DFT results

HSE06-D3(BJ)//r2SCAN+rVV10 run on α-cristobalite SiO₂(101) slab terminated by 4.9 single Si–OH groups per nm² of surface, etch step (*O)Si(CH3)3 + HF(g) + NH3(g) → *OH + NH3(g) + SiF(CH3)3(g) (HF breaking the last Si-O back bond, with NH3 as the proton's relay), 1.63 nm² cell (remark: not checked against measurements) finished: energy of co-adsorption of both molecules prior to reaction (exothermic negative) = -1.54 eV, reaction energy from separated reactants to separated products at the most favorable site found = -0.01 eV